DFT results

| Compound | Symmetry | Method | DD-r²SCANH E$_g$(min. direct) − E$_g$(fundamental) [eV] |
|---|---|---|---|
| β-gallia | - | DD-r2SCANH with spin-orbit coupling | 0.00 |
| corundum-type Mg$_4$Ta$_2$O$_9$ | P$\bar{3}$c1, No. 165 | DD-r2SCANH with spin-orbit coupling | 0.00 |